Calculated properties

Q: What does DFT-r2SCAN give for the (101) face of Ba2Nb5O9 (P4/mmm) (top layer a half layer of Nb2O2, then a half layer of O and BaNbO)?
A: The work function φ is 2.28 eV.

Task: estimate the r2SCAN with HSE06 band edges result for the V_{P} defect in CoP2 (P21/c) (site multiplicity 4, Wyckoff letter e, coordinates 0.34 0.63 0.13).
Answer: (+1/0) level relative to the valence band maximum 0.50 eV, (+1/0) level's depth below the conduction band minimum 0.27 eV, (0/-1) level relative to the valence band maximum 0.55 eV and (0/-1) level's depth below the conduction band minimum 0.21 eV

Task: estimate the DFT-r2SCAN result for the (10-10) face of D019 Fe3Ge (P63/mmc) (top layer FeGe, then 2 Fe).
Answer: directionally averaged tensile surface stress 2.1 N/m

Task: estimate the DFT-HSE06 result for the (001) surface of KY2CuS4 (Cmcm) (ending in half a plane of KCuS over S, from the bulk band edges).
Answer: ionisation energy 5.27 eV

Task: estimate the r2SCAN on a learned potential's paths result for Y migration by the vacancy mechanism in Y8Sn5Sb (I-4) (path: the easiest that leads in all three directions).
Answer: energy barrier for 3D migration 0.70 eV

Q: What does r2SCAN with HSE06 band edges give for the Mg_{Al} defect in ordered Ga0.5Al0.5N (P3m1) (in the growth limit that most favours this defect) (remark: further charges may be stable)?
A: The E_form (E_F at midgap) is 0.57 eV.

Task: estimate the DFT-r2SCAN result for the (010) face of Ti3GaN (Cmcm) (top layer 0.5 Ga (out of 2 Ga), then 2 Ti).
Answer: work function φ 4.06 eV

Measurements on Ti2O3 (trigonal, R-3c) find a formation enthalpy of -1521 kJ/mol (298 K).
Q: What does r2SCAN+U give for Ti2O3 (P-1)?
A: The formation energy from the elements is -3.13 eV/atom.

Q: What does DFT-r2SCAN give for the (101) surface of Sr4AlRuO8 (Cmmm) (ending in Sr4AlRuO8 over Sr4AlRuO8, from the bulk band edges)?
A: The electron affinity χ is 2.99 eV.

Task: estimate the DFT-r2SCAN result for the (111) face of Th3In5 (Cmcm) (top layer Th, then Th and 3 In).
Answer: work function φ 3.34 eV

Q: What does DFT-r2SCAN give for the (001) face of LaPd2O4 (I41/a) (top layer a half layer of La, then 2 O)?
A: The work function φ is 4.59 eV.

Task: estimate the DFT-r2SCAN result for the (013) surface of Ag2PdO2 (Immm) (ending in O over Ag, from the bulk band edges).
Answer: electron affinity χ 5.27 eV

Task: estimate the PBE0 result for the V_{O}-N_{O} associate in MgO (remark: N_O–v_O(+5) may not be converged).
Answer: (+5/+2) level relative to the valence band maximum 0.49 eV

Task: estimate the DFT-r2SCAN result for the (010) face of Y2AgSe (Cmcm) (top layer Se, then Y).
Answer: work function φ 3.00 eV

Q: What does r2SCAN with HSE06 band edges give for N on O's site in beta-Li3PO4 (Pmn21) (site 4b at 0.21 0.69 0.4)?
A: The ZPL of the conduction-band-to-defect transition (initial charge state 0) is 4.51 eV, the reorganization energy for electron capture by the q = 0 defect is 1.43 eV, the mean phonon energy ħω for electron capture at q = 0 is 94 meV, the Huang–Rhys factor (lower bound) for electron capture in the 0 charge state is 15.2, the classical barrier for electron capture by multiphonon emission at a center of charge 0 is 1.66 eV and the peak emission energy E_em for electron capture at charge 0 (if radiative) is 3.08 eV.

Q: What does r2SCAN with HSE06 band edges give for F on S's site in Zn4SeS3 (R3m) (site 3a at 0 0 0.56)?
A: The (+1/-1) level relative to the valence band maximum is 2.00 eV and the (+1/-1) level's depth below the conduction band minimum is 0.72 eV.